Calculated properties

- Zn3S2Se (Imm2), (100) facet, 7.6 Å film: LDA average nearest-neighbor distance 2.261 Å, slab thickness d between the centres of the outermost atoms 6.241 Å, shortest interatomic distance 2.221 Å